First-principles data

With r²SCAN+D3, we obtain for double perovskite Ba2GdNbO6 [No. 87] a Gd spin moment of 6.83 Bohr magnetons.